DFT results

Q: What does r2SCAN with HSE06 band edges give for Yb on Ca's site in CaZn2As2 (space group P-3m1) (in the growth that favours it most)?
A: The defect formation enthalpy with the Fermi energy at midgap is -0.12 eV.

Q: What does DFT (r2SCAN) give for the (10-2) surface of Hf(SeO3)2 (space group P21/c) (ending in O over O and O, from the bulk band edges)?
A: The E_vac − E_CBM is 3.64 eV.